## C20H14N4 (P-1, no. 2)
SCC-DFTB+LJ (tight binding) results
theoretical band gap: 2.29 eV